First-principles data

Compound; Space group; Functional; Elastic constant C44 [GPa]; Poisson's ratio (Hill average); Longitudinal speed of sound in a polycrystal [km/s]; Transverse speed of sound in a polycrystal [km/s]; Elastic Debye temperature [K]
Ti₄C₂GeZn; P-6m2, no. 187; SevenNet-l3i5 (machine-learned potential); 66.35; 0.278; 6.459; 3.583; 497.8
ordered Hf₀.₅Zr₀.₅Li; P4mm, no. 99; MACE-MPA-0 (machine-learned potential); 22.24; 0.250; 3.296; 1.903; 226.8